First-principles data

According to optB86b-vdW on r²SCAN geometries, vanadium replacing Si in titanium silicide TiSi₂ (space group Fddd) (rich limits set by the pure elements or spontaneous vacancies, ignoring other compounds) (remark: not checked against measurements) has a solution energy (Ti-rich, V from bulk V) of 0.41 eV and a solution energy (Si-rich, V from bulk V) of 1.24 eV.

According to r²SCAN+rVV10, a neutral Al atom on Si's site in clean Si(001)-2×1, strained by −1.5% in its plane (2.29 nm² cell) (remark: this method missed its lab check; includes a rearrangement of the surface; may include the trapping of the dopant's carrier) has a segregation energy from the ninth atomic layer to the second atomic layer (negative if favourable) of -0.74 eV, a segregation energy from the ninth atomic layer to the third atomic layer (under a dimer row) (negative if favourable) of -0.86 eV and a segregation energy from the ninth atomic layer to the fourth atomic layer (under a dimer row) (negative if favourable) of -0.33 eV.